First-principles data

r²SCAN run on EuY2O4I (P4/mmm), on the lattice of EuSb2O4I finished: total magnetic moment per atom = 0.8 μB/atom